niobium oxyphosphate (NbO(PO₄)) (Pna2₁) by r²SCAN => net magnetic moment μ 0.00 μB per atom
2H-tungsten diselenide by a model fitted to full electron-phonon transport (PBEsol, on bands fitted to HSE06's, with spin-orbit coupling) => n-type PF_max (averaged over directions, model fitted to full electron-phonon matrix elements) 35 μW/(cm K²)
ordered Hf₀.₅Ti₀.₅O₂ (P2₁) by HSE => computed Eg^dir 4.19 eV, computed electronic band gap Eg with SOC included 4.14 eV [measured: Hf0.5Ti0.5O2 (orthorhombic, Pbcn): optical gap 3.42 eV (film, annealed, indirect allowed transition, XPS Hf:Ti 0.38:0.62, optical absorption)]
HfTeO5 (C2/c) by r²SCAN => r2SCAN phonon thermal conductivity in the a direction at 300 K from Boltzmann transport theory 18.01 W/m-K, κL along b at 300 K (r2SCAN, phonon BTE) 9.36 W/m-K, lattice contribution to the c-axis thermal conductivity at 300 K from Boltzmann transport theory at the r2SCAN level 8.08 W/m-K, Λ50 at 300 K (phonon BTE, r2SCAN) 40.2 nm, κL (avg., isotopically pure, 300 K, r2SCAN-BTE) 12.55 W/m-K, four-phonon scattering rate of heat-carrying phonons normalized to their total rate at 300 K (Boltzmann equation, r2SCAN functional) 6.4 %
PtNi₈ (I4/mmm) by r²SCAN => E_form -0.03 eV atom⁻¹
Bi₄Au₂CuThLaBa (Cc), temperature: 300, bands: hse06, carriers: holes, doping: 19 by AMSET without the carriers' screening of phonons (r2SCAN's bands fitted to HSE06's, with spin-orbit coupling) => Seebeck coefficient calculated with AMSET at 300 K and a hole concentration of 10¹⁹ cm⁻³ 238 μV K⁻¹, AMSET power factor S²σ at optimal hole doping at 300 K 32.2 μW/(cm K²), p-type PF_max (AMSET, best axis, 300 K) 52.6 μW/(cm K²), p-type power factor anisotropy at 300 K (AMSET, best-axis peak over worst-axis value at the same doping) 3.3, p-type zT_max at 300 K for an assumed κ_lat 0.44
Cu₃Se₂S₂ (321) (I2₁3) by r²SCAN (remark: perhaps lowered by a distortion) => surface energy 0.08 J/m²
AgScO2 (P2/c) by r²SCAN => bulk modulus B 133 GPa
Zr₄P₃Te₂ (P3̄m1) by r2SCAN+D4 => volume 22.2 Å^3/atom
Ti₃Si₂N₆ (P3̄m1) by r²SCAN => color coordinate L* 39, color coordinate a* 21, color coordinate b* -19, minimum ħω_p over polarizations 0.12 eV, second-highest principal plasma energy divided by the highest 1, visible light transmission (VLT) at 10 nm film thickness 86 %
SnCdAg₄ (F4̄3m) by r²SCAN => shear modulus μ 22 GPa, Young's modulus (Y) 61 GPa
Ta₂Te₃ (C2/m) by rev-vdW-DF2 => density ρ 9.43 g/cc, formation energy with respect to competing phases -9 meV per atom, density of states at the Fermi energy 0.48 per eV per atom
Ag3Ge2Si3P6 (I-43m), temperature: 900, bands: hse06, carriers: holes, doping: 19 by perturbation theory (r2SCAN) => high-frequency dielectric constant used as input to AMSET 16.0
Cu₂Hf₂Y (I4/mmm) by r²SCAN => E_form -0.15 eV atom⁻¹
TcMo (101̄1) (P3̄m1) by r2SCAN+rVV10 => surface energy 3.34 J/m²
HfBa₂Te₂Se₂ (Pbam) by r2SCAN+rVV10 => volume 33.9 Å^3/atom
MnTa (Pm3̄m) by GGA-PBEsol => E_form -0.24 eV atom⁻¹
zinc-blende InAs (F-43m) by HSE06+D3 => net magnetic moment μ 0.00 μB per atom
SbTe₂ (P3̄m1) by r2SCAN+D4 => volume 32.1 Å^3/atom
ordered Ge₀.₇₅Si₀.₂₅O₂ (Pmmm), temperature: 300 by r²SCAN => lattice contribution to the c-axis thermal conductivity at 300 K from Boltzmann transport theory at the r2SCAN level 52.54 W/m-K
RuTaSb (F4̄3m) by r²SCAN => computed bandgap 0.86 eV
Bi₃LaSr₃ (C2) by derived from AMSET without the carriers' screening of phonons (r2SCAN's bands fitted to HSE06's, with spin-orbit coupling), and from the phonons' Boltzmann equation (r2SCAN+rVV10) => ZT_max (n-type, T = 600 K, κph scaled from 300 K) 0.54
Nb9Ge2Sb (P-3c1), (11-20) surface by r²SCAN => surface energy 2.06 J/m²
Hg₂MgSe₃ (110) (Cmc2₁) by r2SCAN+rVV10 => surface energy 0.34 J/m²
SnBe₉Cu₂Te₁₂ (P4̄2m), temperature: 300 by r²SCAN => four-phonon scattering rate of heat-carrying phonons normalized to their total rate at 300 K (Boltzmann equation, r2SCAN functional) 13.0 %, Λ50 at 300 K (phonon BTE, r2SCAN) 67.4 nm
Ti₂Zr₅N₆H₂ (R3̄m) by r²SCAN => E_form -1.65 eV atom⁻¹
ZnMg₂Sb₂ (I4₁/acd), temperature: 300 by Boltzmann equation in PET-MAD, on a structure that the potential relaxed and DFT didn't => average phonon thermal conductivity at 300 K from Boltzmann transport with an ML potential 0.94 W/m-K, phonon thermal conductivity in the direction of highest conductivity at 300 K from Boltzmann transport calculations with an ML potential 1.02 W/m-K, smallest eigenvalue of κ_lat (ML potential, phonon BTE, T = 300 K) 0.79 W/m-K, κph anisotropy ratio (max/min, 300 K, MLFF + BTE) 1.28, MLIP-BTE average κ_lat at 300 K with no isotope scattering 0.95 W/m-K, mean relative phonon linewidth at 300 K (BTE, machine-learning potential) 4.10 %
NbAlCa₂O₆ (P2₁/c) by r2SCAN with the gap of HSE06, with independent particles => film extinction coefficient at 193 nm 1.54, film refractive index at 193 nm 2.07
PdMg₅Si (P4/mmm) by r²SCAN => second-highest principal plasma energy divided by the highest 1, solar absorptance of a flat surface 41 %, visible light transmission (VLT) at 10 nm film thickness 23 %, −ε1/ε2 at 300 nm 0.80, reflectance (300 nm) 60 %, polarised reflectance contrast ΔR at 300 nm 2 points
tungsten sulfoselenide (WSeS) (P3̄m1) by r2SCAN+rVV10 => density ρ 8.43 g/cc, formation energy with respect to competing phases 13 meV per atom, cohesive energy 5.46 eV atom⁻¹
AuAlSnTe4 (P2/m) by HSE06+D3 => volume 26.8 Å^3/atom
ReIrB2 (Imm2) by r²SCAN => bulk modulus B 348 GPa